Within r²SCAN+U, Ba₂PuNbO₆ in C2/m is found to have a Nb 4d orbital occupancy per atom of 2.5, a VBM-referenced center of mass of the occupied Nb 4d partial DOS of -5.46 eV, an O 2p orbital occupancy per atom of 4.9 and a VBM-referenced center of mass of the occupied O 2p partial DOS of -3.99 eV. C₁₈H₁₄O₂S₂ in P1̄ was studied in r²SCAN+rVV10, where its hole effective mass at 34° from [11̄1̄] equals 1.2 m₀, its hole effective mass at 34° from [111] equals 2.9 m₀ and its effective mass of holes at 12° to the c-axis equals 41 m₀. NaUZrSe4 in Imma was studied in r²SCAN+rVV10, where its calculated band gap including spin-orbit coupling equals 0.00 eV. YCoRuP₂ in I4̄m2 was studied in r2SCAN, where its mean Bader atomic volume of yttrium equals 13.8 Å³, its mean Bader atomic volume of cobalt equals 11.5 Å³, its mean Bader atomic volume of ruthenium equals 15.8 Å³ and its mean Bader atomic volume of phosphorus equals 15.8 Å³. Within r²SCAN + SOC, Tl₂TiS₄ in Pbca is found to have a spin splitting ΔEVB of 0.00 meV, a valence-band spin-splitting constant of 0.00 eV Å, an energy separation of the spin-split conduction bands of 0.00 meV and a spin-splitting parameter α of the conduction band of 0.00 eV Å. Within r²SCAN+rVV10, Na₂Sc₂ThTe₆ in C2/m is found to have a volume of 32.2 A^3/atom. Within r2SCAN, Li₃CeY₂Se₆ in C2/m is found to have a Ce 5d orbital occupancy per atom of 1.8, a Ce 4f orbital occupancy per atom of 1.2, a VBM-referenced center of mass of the occupied Ce 4f partial DOS of -0.25 eV, an Y 4d orbital occupancy per atom of 1.8, a Se 4p orbital occupancy per atom of 4.8 and a VBM-referenced center of mass of the occupied Se 4p partial DOS of -2.99 eV. Within r2SCAN, CaPd₈ in I4/mmm is found to have an Im ε_inter at ħω = 3 eV of 9.3 and an Im ε_inter at ħω = 5 eV of 5.9. Within r2SCAN, PdCu₃Zn₆ in P2₁/m is found to have a plasma energy of 7.36 eV, an rms Fermi velocity ⟨v_F²⟩^(1/2) of 10.3 ×10⁵ m/s, an electrical resistivity times electron MFP of 9.73 ×10⁻¹⁶ Ω m², a minimum unscreened plasma frequency of 6.58 eV, a max. plasma freq. of 7.75 eV and a product of bulk resistivity and mean free path (ρ0λ) along the optimal axis of 8.94 ×10⁻¹⁶ Ω m². Within r2SCAN, Mn₃Ga₄ in C2/m is found to have a Mn–Ga nearest-neighbor distance of 2.56 Å. Within r2SCAN, ordered Ba₀.₅Sr₀.₅Ni₂Ge in P6̄m2 is found to have a real part ε1 of the complex permittivity for 633 nm light of -0.28 and an imaginary part of the dielectric function at 633 nm of 9.5. Within r²SCAN+rVV10, AgAlTeSe in Cc is found to have a VBM-referenced center of mass of the occupied Te 5p partial DOS of -2.44 eV, a Se 4p orbital occupancy per atom of 4.7 and a VBM-referenced center of mass of the occupied Se 4p partial DOS of -3.18 eV.